DFT results

Rh2FeSn in I4/mmm
functional: r2SCAN
enthalpy of formation: -0.38 eV atom⁻¹